Simulation summary

| formula | symmetry | system | theory | average outward displacement of the defect's nearest neighbors [Å] | greatest distance moved by any host atom [Å] |
|---|---|---|---|---|---|
| GeSi3C | #8 | point defect V_C (q = 0) (next to 1 Ge and 3 Si), periodic cell with 40 atoms | r²SCAN | -0.284 | 1.666 |
| HfPd2Ag | P4/mmm | neutral Ag-on-Hf antisite, 32-atom cell | r²SCAN | 0.046 | 0.075 |
| indium gallium aluminum antimonide InGa3Al3Sb7 | #1 | point defect V_Sb (q = 0) (site 5 of 7), periodic cell with 28 atoms | r²SCAN | -0.312 | 1.112 |
| niobium ruthenium germanide NbRu3Ge2 | #123 | point defect V_Ge (q = 0), periodic cell with 24 atoms | r²SCAN | 0.042 | 0.143 |
| WRu2Zn intermetallic | #225 | point defect V_Zn (q = 0), periodic cell with 32 atoms | r²SCAN | -0.051 | 0.051 |
| Sc2SeS | P63/mmc | neutral S vacancy, 32-atom cell | r²SCAN | 0.016 | 0.040 |
| vanadium sulfide V2S | #129 | point defect S_V (q = 0) (14-fold site), periodic cell with 24 atoms | r²SCAN+D3(BJ) | 0.025 | 0.164 |
| Cd4SeTe3 | Pc | neutral Cd-on-Te antisite (site 3 of 3), 32-atom cell | GGA-PBEsol | -0.049 | 0.807 |